With binary-encounter-Bethe (BEB) theory on G0W0 levels//ωB97X-D3(BJ), we obtain for gaseous BF3 (name: boron trifluoride) (remark: not checked against measurements) a total electron ionization cross section at 20 eV of 0.346 Å², a total electron ionization cross section at 30 eV of 1.80 Å², a total electron ionization cross section at 50 eV of 3.52 Å², a total electron ionization cross section at 70 eV of 4.31 Å², a total electron ionization cross section at 100 eV of 4.72 Å² and a total electron ionization cross section at 200 eV of 4.45 Å². With binary-encounter-Bethe (BEB) theory on G0W0 levels//ωB97X-D3(BJ), we obtain for gaseous WF6 (name: tungsten hexafluoride) (remark: not checked against measurements) a total electron ionization cross section at 20 eV of 1.07 Å², a total electron ionization cross section at 30 eV of 4.33 Å², a total electron ionization cross section at 50 eV of 7.97 Å², a total electron ionization cross section at 70 eV of 9.64 Å², a total electron ionization cross section at 100 eV of 10.5 Å² and a total electron ionization cross section at 200 eV of 9.90 Å².